rhombohedral ordered Cd<sub>0.5</sub>Zn<sub>0.5</sub>Se (space group R3m), +4.5% biaxial strain in the (0001) plane by PW91 -> average volume per atom 28.3 A^3/atom